DFT results

Mo2C (Pbcn), at 2.5 GPa | GGA-PBE | calculated E$_{gap}$: 0.0 eV [measured: Mo2C (alpha-Mo2C, orthorhombic, Pbcn) at ambient pressure: band gap 0 eV (a metal, no gap)]